Q: What does MACE-MPA-0 (machine-learned potential) give for Hg3S2Se (Immm) (on the lattice of Cd3S2Se)?
A: The lowest optical phonon frequency at Γ (imaginary shown as negative) is 34.33 cm-1.

Task: estimate the r2SCAN+D3(BJ) result for RbNaLiH3 (Imm2, No. 44).
Answer: highest Gamma-point phonon wavenumber of the calculated cell 1091 cm-1

Task: estimate the HSE06+D3(BJ) result for CdF2 (P3m1, No. 156).
Answer: calculated bandgap energy 4.9 eV
Experiment gives CdF2 (Fm-3m) a band gap of 8.0 eV (approximate).

Task: estimate the PBEsol result for K2FeGeTe4 (I-42m, No. 121) (+1% uniaxial strain along [001], other dimensions held).
Answer: net spin moment 0.5 Bohr magnetons per atom